gas-phase ion-pair formation e⁻ + ScCl2(OMe) → ScCl(OMe)⁺ + Cl⁻ + e⁻ by ωB97M-V//ωB97X-D3(BJ) (remark: not checked against measurements) => thermochemical threshold energy at 0 K 8.00 eV
gas-phase ion-pair formation e⁻ + Ir(CO)(CNMe) → Ir(CO)⁺ + CNMe⁻ (as loosely held pieces) + e⁻, CNMe: methyl isocyanide by ωB97M-V//ωB97X-D3(BJ) (remark: not checked against measurements) => thermochemical threshold energy at 0 K 10.91 eV
InF⁺ + H + 2e⁻ channel in electron ionization of gaseous InHF by B2GP-PLYP-D3(BJ)//ωB97X-D3(BJ) (remark: not checked against measurements) => thermochemical threshold energy at 0 K 10.62 eV
gas-phase dissociative electron attachment e⁻ + GeCpCl3 → GeCl3⁻ + Cp by ωB97M-V//ωB97X-D3(BJ) (remark: not checked against measurements) => thermochemical threshold energy at 0 K -1.34 eV